Computed values

We ran BEEF-vdW on a Fe<sub>2</sub>TlS<sub>2</sub>(1 0 0) slab [I4/mmm, tetragonal] (5.4 Å film) (remark: doubtful) and found that its DOS near E<sub>F</sub> (about ±0.2 eV) is 0.594 states/eV per atom, its spin polarization P close to the Fermi level is -42.54 % and its largest local spin magnetic moment μ<sub>spin</sub> is 1.897 μB.
We ran DFT (PBEsol) on MgZnHg2SeTe3 [Pmm2] (remark: doubtful: the gap is so narrow that the bands may be inverted) and found that its average electron effective mass is 0.03 m₀.